First-principles data

[r²SCAN, calibrated] orthorhombic CrFeRb4O8 (Pmn21): ⁵⁷Fe Mössbauer isomer shift δ = -1.02 mm/s
[r²SCAN, calibrated] tetragonal GaFe2 (I4/mmm), element: Fe: ⁵⁷Fe Mössbauer isomer shift δ = 0.24 mm/s